Q: What does GGA-PBEsol give for Sn$_{2}$Ge$_{6}$Se$_{6}$TeS (space group Imm2, orthorhombic)?
A: The highest zone-centre vibration of the computed cell is 216.0 cm⁻¹.

Q: What does PBEsol+DMFT give for Heusler MnCo$_{2}$Si?
A: The largest lasting moment of a d shell in the paramagnet is 3.306 μB and the largest instantaneous moment of a d shell is 3.503 μB.